Simulation summary

HSE06 hybrid DFT run on mercury chromium selenide [#141], Al substitutional on Hg (Al_Hg), substitution level 1/4 finished: substitution energy = -0.88 eV